First-principles data

Formula  Symmetry  Functional  Formation energy per atom [eV per atom]
ScHf3Ge4Sb4  I4mm  r2SCAN  -0.5